The (10$\bar{1}$1) surface of cadmium lead oxide CdPbO$_3$ (space group R$\bar{3}$, rhombohedral) (9.3 Å film) was studied in GGA-PBEsol, where its γ$_{surf}$ equals 1.10 J m⁻². Within GGA-PBEsol, the (100) surface of orthorhombic CaVO3 (space group Pnma) (10.6 Å film) (remark: doubtful) is found to have a γ$_{surf}$ of 1.19 J m⁻². Within HSE06, the (110) surface of Ca4AuZn (space group P4/mmm) (10.3 Å film) (remark: doubtful: it includes the strain energy of another functional's geometry) is found to have a γ$_{surf}$ of 0.57 J m⁻². Within PET-OMat-S (machine-learned potential), the (110) surface of LaY$_5$Al$_4$ intermetallic (space group P4/mmm, tetragonal) (10.0 Å film) is found to have a γ$_{surf}$ of 0.94 J m⁻². The (010) surface of La$_6$AgIn$_5$ intermetallic (space group Cmmm, orthorhombic) (8.2 Å film) was studied in optPBE-vdW (remark: doubtful: it includes the strain energy of another functional's geometry), where its γ$_{surf}$ equals 0.84 J m⁻². The (100) surface of Sc$_2$Cu$_2$Sn intermetallic (space group P4/mbm, tetragonal) (7.1 Å film) was studied in GGA-PBEsol, where its γ$_{surf}$ equals 1.55 J m⁻². Within EAM (force field), the (100) surface of CuAl$_8$ intermetallic (space group I4/mmm, tetragonal) (8.4 Å film) is found to have a γ$_{surf}$ of 1.07 J m⁻². The (100) surface of calcium cadmium antimonide Ca$_2$CdSb$_2$ (space group Cmc2$_1$, orthorhombic) (9.2 Å film) was studied in PBEsol+D3(BJ) (remark: doubtful: it includes the strain energy of another functional's geometry), where its γ$_{surf}$ equals 1.08 J m⁻². The (101) surface of Hf3Si2 (space group P4/mbm) (4.8 Å film) was studied in r²SCAN, where its γ$_{surf}$ equals 2.46 J m⁻². Within HSE06, the (11$\bar{2}$0) surface of zirconium molybdenum aluminum nitride Zr$_3$MoAl$_2$N$_2$ (space group P3m1, trigonal) (7.9 Å film) (remark: doubtful: it includes the strain energy of another functional's geometry) is found to have a γ$_{surf}$ of 1.85 J m⁻². Within SOGGA, the (11$\bar{2}$0) surface of Pb$_4$SeSnTe$_4$ (space group R$\bar{3}$m, rhombohedral) (9.0 Å film) (remark: doubtful: it includes the strain energy of another functional's geometry) is found to have a γ$_{surf}$ of 0.35 J m⁻². Within r²SCAN, the (11$\bar{2}$0) surface of barium palladium copper phosphide Ba$_2$Pd$_6$CuP (space group R$\bar{3}$m, rhombohedral) (6.8 Å film) is found to have a γ$_{surf}$ of 0.94 J m⁻². The (001) surface of V$_2$MoAu intermetallic (space group P4/nmm, tetragonal) (12.3 Å film) was studied in BEEF-vdW (remark: doubtful: it includes the strain energy of another functional's geometry), where its γ$_{surf}$ equals 1.00 J m⁻². The (010) surface of Li2PbGeS3Se (space group Cm) (9.2 Å film) was studied in GGA-PBEsol, where its γ$_{surf}$ equals 0.39 J m⁻². The (110) surface of ZrPd2In (space group Fm-3m) (9.2 Å film) was studied in HSE06 (remark: doubtful: it includes the strain energy of another functional's geometry), where its γ$_{surf}$ equals 1.45 J m⁻². Within GGA-PBEsol, the (10$\bar{1}$0) surface of NiIn$_6$Bi$_2$ intermetallic (space group P$\bar{6}$2m, hexagonal) (20.6 Å film) (remark: doubtful: the cells may differ in a second way, such as a distortion that only some of them made, so their differences needn't come from the stated change) is found to have a γ$_{surf}$ of 0.41 J m⁻². The (110) surface of Pb$_2$SeTe (space group P4/nmm, tetragonal) (9.4 Å film) was studied in HSE12 (remark: doubtful: it includes the strain energy of another functional's geometry), where its γ$_{surf}$ equals 0.20 J m⁻². The (110) surface of Ba$_2$LaAu intermetallic (space group P4mm, tetragonal) (13.8 Å film) was studied in WC (remark: doubtful: it includes the strain energy of another functional's geometry), where its γ$_{surf}$ equals 0.71 J m⁻². The (100) surface of IO$_2$PbSb (space group Cmcm, orthorhombic) (11.5 Å film) was studied in LDA (remark: doubtful: it includes the strain energy of another functional's geometry), where its γ$_{surf}$ equals 0.61 J m⁻². Within SCAN, the (11$\bar{2}$0) surface of gold aluminum sulfide AuAlS$_2$ (space group R$\bar{3}$m, rhombohedral) (12.3 Å film) (remark: doubtful: it includes the strain energy of another functional's geometry) is found to have a γ$_{surf}$ of 0.61 J m⁻². The (101) surface of MgHf$_2$Ir$_3$ intermetallic (space group P4/mmm, tetragonal) (12.0 Å film) was studied in r²SCAN, where its γ$_{surf}$ equals 2.40 J m⁻². Within HSE06, the (0001) surface of dicesium cerium hexachloride (space group P$\bar{3}$m1, trigonal) (18.0 Å film) is found to have a γ$_{surf}$ of 0.04 J m⁻². The (100) surface of CoPTe (space group Pmn21) (9.0 Å film) was studied in PET-OMat-S (machine-learned potential), where its γ$_{surf}$ equals 0.89 J m⁻². Within SevenNet-l3i5 (machine-learned potential), the (110) surface of Ba$_2$CaO$_6$Se (space group Fm$\bar{3}$m, cubic) (8.7 Å film) is found to have a γ$_{surf}$ of 1.08 J m⁻². Within HSE06, the (101) surface of zirconium nickel phosphide Zr$_4$NiP (space group P4/mcc, tetragonal) (4.1 Å film) (remark: doubtful: it includes the strain energy of another functional's geometry) is found to have a γ$_{surf}$ of 1.76 J m⁻². The (100) surface of ScNi$_2$Al$_2$ intermetallic (space group P4/nmm, tetragonal) (5.7 Å film) was studied in vdW-DF-cx (remark: doubtful: it includes the strain energy of another functional's geometry), where its γ$_{surf}$ equals 1.91 J m⁻². The (100) surface of MgLaSn intermetallic (space group I4/mmm, tetragonal) (9.1 Å film) was studied in r2SCAN+SOC, where its γ$_{surf}$ equals 1.07 J m⁻². The (110) surface of Mo2RhNi (space group Pmmm) (6.6 Å film) was studied in LDA (remark: doubtful: it includes the strain energy of another functional's geometry), where its γ$_{surf}$ equals 2.83 J m⁻². The (010) surface of Sc6Au5Ag (space group Cmmm) (21.5 Å film) was studied in GGA-PBEsol, where its γ$_{surf}$ equals 1.25 J m⁻². The (11$\bar{2}$0) surface of potassium silver fluoride KAgF$_6$ (space group R$\bar{3}$m, rhombohedral) (7.7 Å film) was studied in mBEEF (remark: doubtful: it includes the strain energy of another functional's geometry), where its γ$_{surf}$ equals 0.14 J m⁻². The (010) surface of francium rubidium oxide FrRbO$_4$ (space group C2/m, monoclinic) (6.4 Å film) was studied in r2SCAN+D3(BJ)-ATM, where its γ$_{surf}$ equals 0.33 J m⁻². The (11$\bar{2}$0) surface of Cd$_3$MgSTe$_3$ (space group R3m, rhombohedral) (11.2 Å film) was studied in PET-OMat-S (machine-learned potential), where its γ$_{surf}$ equals 0.20 J m⁻².